Bi2 In1 Sb1 Se3 Te3, neutral Se_Te defect (next to 1 Bi and 2 In) in a sheet, 20-site supercell, all Δμ = 0 relative to the elemental phases; PBE+D3 (remark: doubtful: it includes the strain energy of another functional's geometry); ΔE_f: -0.28 eV
Hf2Zr4C3N3 in C2/m; DFT (LDA); ρ_calc: 9.287 g/cm3; mean NN distance: 2.252 angstrom; lattice parameter a: 12.15 angstrom; lattice parameter b: 3.188 angstrom; c lattice constant: 7.737 angstrom; conventional unit cell angle β: 107.4 degrees
monoclinic Ag3 Bi1 In2 O6 (010) surface in C2/m, slab thickness = 10.2 Å; DFT-r2SCAN; calculated electronic band gap: 1.84 eV
Ge2SeS, sheet; DFT (LDA); EA: 3.54 eV
GaSe, sheet; HSE03; VBM depth below vacuum: 6.20 eV
orthorhombic ordered Si₀.₅Ge₀.₅ in Amm2; DFT-HSE06; calculated electronic band gap: 1.05 eV [experiment: Si0.5Ge0.5 (alloy, amorphous): optical gap 1.43 eV (film, hydrogenated a-Si,Ge:H, about 50 at.% Ge, magnetron sputtered, Tauc plot)]
SrCaSi in Pnma, neutral Ca-on-Sr antisite, 24-atom cell, from the pure elements; DFT-PBE (remark: doubtful: it includes the strain energy of another functional's geometry); ΔE_f: 0.03 eV
monoclinic Hf2 N2 O1 in C2/m, neutral V_Hf defect (next to 4 N and 2 O), supercell size: 30 atoms; PW91; calculated width of the largest electronic gap close to E_F: 1.522 eV; calculated energy gap between occupied and unoccupied states: 0.457 eV
PbGe5 in P21; vdW-DF; formation enthalpy: 0.20 eV atom⁻¹
rhombohedral Al2 Bi1 Lu1 O6 in R3, Sn_Bi defect, sublattice concentration 1/4; DFT-PBE; calculated width of the largest electronic gap close to E_F: 1.422 eV; calculated energy gap between occupied and unoccupied states: 0.323 eV
orthorhombic As1 B6 P4 Sb1 in C222; HSE06@PBE; calculated electronic band gap: 1.45 eV
B6 C3 S2 Se1, Te_S defect in a sheet, sublattice concentration 1/6; SCAN (remark: doubtful); EA: 3.45 eV